First-principles data

According to hybrid DFT (HSE06), polar orthorhombic Hf0.25Zr0.75O2 (space group 29) with cation-site Mg at 3.12% and compensating O vacancies on 1.56% of the O sublattice (fully relaxed, one Zr24Hf7MgO63 special quasirandom structure (SQS), single-domain, x_1 along the long axis and x_3 along P, with P referenced to fluorite) (remark: not checked against measurements) has a piezoelectric modulus d33 of -1.3 pm/V, a piezoelectric modulus d31 of -4.2 pm/V, a piezoelectric modulus d32 of -2.4 pm/V, a piezoelectric modulus d15 of -4.1 pm/V, a piezoelectric modulus d24 of 7.0 pm/V and an effective piezoelectric coefficient d33,f of a clamped film along c of -3.13 pm/V.